Calculated properties

| formula | space group | theory | density [g/cm³] | mean distance to the nearest neighbour [Å] | lattice constant a [Å] | lattice constant b [Å] | lattice constant c [Å] | mean distance from Bi to its 6 nearest neighbours [Å] |
|---|---|---|---|---|---|---|---|---|
| Ca₈BiSbTe₄Br₂ | C222 | r²SCAN | 4.268 | 3.132 | 9.008 | 12.65 | 9.024 | 3.136 |